DFT results

Within ωB97X-V, the encounter complex in the gas-phase silyl-transfer reaction between ReCl5 and Si2H6 yielding Re(SiH3)Cl4 and SiH3Cl (in the S = 1 spin state) is found to have a Re-Cl distance (bond that the reaction breaks) of 2.26 Å, a Re-Cl Mayer bond order (bond that the reaction breaks) of 1.11, a Si-Si distance (bond that the reaction breaks) of 2.34 Å, a Si-Si Mayer bond order (bond that the reaction breaks) of 0.93, a Re-Si distance (bond that the reaction forms) of 3.31 Å and a Re-Si Mayer bond order (bond that the reaction forms) of 0.17.